{"compound": "FrKAu2Te2", "space_group": "P-3m1", "method": "MS-B86bl", "formation energy from the elements [eV per atom]": -0.7}